First-principles data

Calculations on the reaction Nb(Cp)* + H* → Nb* + CpH* on Si-terminated NbSi2(10-12) with rev-vdW-DF2 (remark: the saddle has no imaginary mode on a rigid slab; the saddle is only one stage's, and another may be higher; the barrier may be too low, as DFT didn't follow the whole path; DFT didn't follow the whole path) yield a length of the breaking Nb-C bond in the transition state of 3.50 Å, a dTS(C-H), forming bond of 1.10 Å, a net charge on the adsorbate at the saddle point (Bader partitioning) of -0.44 e and a zero-point energy correction to the forward activation energy of 0.02 eV.